{"formula": "AgIn3", "sg": "P-6m2", "xc": "PBE", "electronic density of states near the Fermi level (within about 0.2 eV) [states/eV per atom]": 0.388}
{"formula": "CaC2-type lanthanum carbide", "case": "+2% biaxial strain in the (001) plane, other dimensions held", "xc": "PBEsol", "electronic density of states near the Fermi level (within about 0.2 eV) [states/eV per atom]": 0.347, "average band velocity magnitude at EF [10⁵ m/s]": 7.172, "Drude plasma energy ħω_p averaged over directions [eV]": 5.647, "free-carrier plasma energy in the ab plane [eV]": 5.145, "c-axis unscreened plasma energy [eV]": 6.535, "⟨ρλ⟩ (orientational average) [10⁻¹⁶ Ω m²]": 12.42}